Simulation summary

Formula & Symmetry & Case & Method & Lattice strain Δd/d$_0$ of the (0001) planes [%] \\
\hline
alpha-Na$_2$CO$_3$ & - & (0001) in-plane biaxial strain of -1.5% & HSE06 & 1.593 \\
Ru$_3$Ir & #156 & (0001) in-plane biaxial strain of -2.4% & PBEsol & 1.315 \\
TaWMo2Co12 & P-6m2 & +1% biaxial strain in the (0001) plane & r2SCAN & -0.652 \\
RbIn2TiCl6 & R3 & -1.5% biaxial strain in the (0001) plane & PBEsol & 2.862 \\
ScSb$_3$Se$_6$ & #166 & (0001) in-plane biaxial strain of -0.5% & r²SCAN+rVV10 & 0.430 \\
Na$_3$Sc$_3$Ga$_2$N$_6$ & #174 & (0001) in-plane biaxial strain of +0.8% & r2SCAN & -0.360 \\
Hf2TiW3C2 & P3m1 & +2.25% biaxial strain in the (0001) plane & r2SCAN & -1.453 \\
PbCdSTe & #160 & (0001) in-plane biaxial strain of -1.5% & HSE06 & 1.497 \\
W$_2$MoSe$_6$ & #187 & (0001) in-plane biaxial strain of +1.5% & HSE06+D3 & -0.538 \\
87R-SiC & R3m & +0.8% biaxial strain in the (0001) plane & HSE06 & -0.159 \\
SrAsH & #160 & (0001) in-plane biaxial strain of +1.5% & HSE06 & -1.130 \\
InAl4N2P3 & R3m & -1% biaxial strain in the (0001) plane & HSE06 & 0.419 \\
ordered In$_{0.25}$Al$_{0.75}$S & #186 & (0001) in-plane biaxial strain of +1% & HSE06+D3 & -0.437 \\
MnFe$_2$Co$_4$Pt$_2$ & #156 & (0001) in-plane biaxial strain of -1% & PBEsol & 0.860 \\
HfZr$_2$Co$_9$ & #166 & (0001) in-plane biaxial strain of +1% & r2SCAN & -0.712 \\
gray As & - & (0001) in-plane biaxial strain of -1.2% & r²SCAN+D3(BJ) & 2.886 \\
Ba5As3 & P63/mcm & +1.5% biaxial strain in the (0001) plane & r2SCAN & -1.683 \\
SrCu & R-3m & -0.75% biaxial strain in the (0001) plane & r2SCAN & 0.415 \\
TiPt2S5Se & P3m1 & +1% biaxial strain in the (0001) plane & r²SCAN+D3(BJ) & -1.345 \\
Y$_3$Ni$_2$MnAl$_3$ & #189 & (0001) in-plane biaxial strain of -0.75% & PBEsol & 0.909 \\
SrLaZn$_2$Si$_2$ & #164 & (0001) in-plane biaxial strain of +2.25% & r2SCAN & -1.548 \\
LaPdCuZn & R3m & -1.5% biaxial strain in the (0001) plane & r2SCAN & 1.725 \\
Zn3InAlSe6 & R3 & -1.5% biaxial strain in the (0001) plane & HSE06 & 0.557 \\
Ni$_3$InSnS$_2$ & #166 & (0001) in-plane biaxial strain of +1.5% & r2SCAN & -0.956 \\